DFT results

Within hybrid DFT (HSE06), a two-dimensional structure of Al2Se2Te (remark: doubtful: this k-mesh is coarse for a metal) is found to have a vacuum work function of 5.22 eV.
Within AM05, KLaNBr in R3m is found to have an elastic stiffness coefficient c33 of 70.32 GPa, an elastic stiffness coefficient c44 of 18.18 GPa, a Poisson's ratio (Voigt–Reuss–Hill average) of 0.288, a longitudinal wave speed c_L in a polycrystal of 4.018 km/s, a polycrystalline transverse sound velocity of 2.192 km/s and a Debye temperature (elastic) of 247.9 K.
Within DFT (PBEsol), Zr4Fe6AlSb in P-3m1 (spins alternating (0001) planes) is found to have a DOS within ~0.4 eV of E_F of 0.778 states/eV per atom, a maximum atom-resolved spin moment of 1.624 μB and an energy relative to the ferromagnetically initialized state of 14.09 meV per Fe atom.
TiAl2NbCo8 in R3m was studied in DFT (PBEsol), where its mass density equals 7.800 g/cm3, its average distance from each atom to its closest neighbor equals 2.430 Å, its unit cell dimension a equals 4.662 Å, its cell length c equals 22.60 Å and its mean distance between the aluminum site and the 16 closest atoms equals 2.743 Å.
Within DFT (PBE), KSrWNbO6 in F-43m is found to have a ΔE_f of -2.52 eV per atom.
As measured, unstrained AlP (F-43m) has a zone-centre TO phonon of 54.6 meV, or 440 cm⁻¹ (300 K). Within rSCAN, zinc-blende AlP in F-43m (+2.4% biaxial strain in the (110) plane) (remark: without LO-TO splitting) is found to have a highest Γ-point phonon frequency of 428 1/cm.
Within DFT (r2SCAN), ordered Cd0.5Zn0.5O in Cm is found to have a shortest center-to-vertex distance in the Cd coordination polyhedron of 2.163 Å and a longest Cd–neighbour distance in the first coordination sphere of 2.236 Å.
Within HSEsol, MgMnTe2 in Pmn21 (remark: not the ground state) is found to have a total magnetic moment per atom of 1.25 μ_B/atom.
InAl2 in Immm was studied in PET-MAD-S 1.6 (machine-learned potential) (remark: without LO-TO splitting), where its highest Γ-point phonon frequency equals 284 1/cm.
ordered Sn0.75Si0.25O2 in R-3 (+1.6% biaxial strain in the (0001) plane) was studied in vdW-DF2, where its hole effective mass m_h* harmonically averaged over directions equals 2.381 mₑ.
Ba2LaCu3O6 in P4/mmm (on the lattice of Ba2LaAg3O6) was studied in DFT (PBE), where its maximum atom-resolved spin moment equals 0.000 μB.
Within HSE06@PBE, In3GaAl2N6 in P3m1 (-3% uniaxial strain along [0001], other dimensions held) is found to have a theoretical lowest direct band-gap energy E_dir of 1.370 eV.
Sn7ZnO8 in Cm was studied in rev-vdW-DF2, where its V/N equals 17.1 Å3/atom.
La2ScAlO6 in P4/mmm (at 5 GPa) was studied in DFT (r2SCAN), where its V/N equals 11.8 Å3/atom.
Within DFT (PBEsol), Sc3Y2N5 in Immm is found to have a lowest optical phonon frequency at Γ (imaginary shown as negative) of 141.0 1/cm.
CoZnAl in F-43m was studied in rSCAN, where its DOS within ~0.2 eV of E_F equals 0.533 states/eV per atom and its mean magnitude of the group velocity on the Fermi surface equals 5.708 10⁵ m/s.
VOCl3 in P42/mnm (at 1.5 GPa) was studied in HSEsol, where its theoretical band gap equals 1.99 eV.
In2Pb in Fd-3m was studied in PET-OMat-S (machine-learned potential), where its VRH shear modulus G equals 6.53 GPa, its Hill-averaged Young's modulus equals 18.36 GPa, its elastic stiffness coefficient c11 equals 39.45 GPa, its elastic stiffness coefficient c12 equals 29.41 GPa and its elastic stiffness coefficient c44 equals 7.78 GPa.
Within DFT (r2SCAN), half-Heusler HoPtSb is found to have a ΔE_f of -1.25 eV per atom.
Within CHGNet 0.3.0 (machine-learned potential), LaBiSc2O6 in P3m1 (at 2.5 GPa) is found to have a V/N of 13.6 Å3/atom.
Fe2Pt3Ni3 in Cmmm (-1.5% uniaxial strain along [010]) was studied in DFT (PBE), where its unit cell dimension a equals 7.627 Å, its unit-cell edge length b equals 7.493 Å, its cell length c equals 3.667 Å, its mass density equals 13.84 g/cm3, its average distance from each atom to its closest neighbor equals 2.595 Å and its shortest center-to-vertex distance in the Pt coordination polyhedron equals 2.623 Å.
Within DFT (LDA), rhombohedral Sb (+2% biaxial strain in the (0001) plane, other dimensions held) (remark: doubtful) is found to have a DOS within ~0.2 eV of E_F of 0.057 states/eV per atom.
Within vdW-DF-C09, ordered Sn0.5Ge0.5N in Ima2 (-0.75% biaxial strain in the (001) plane) is found to have a theoretical band gap of 0.52 eV.
VO2 in I4/m (spins alternating (001) planes) was studied in DFT (PBE), where its maximum atom-resolved spin moment equals 0.880 μB and its energy relative to the solution obtained from ferromagnetic initial spins equals 189.4 meV per V atom.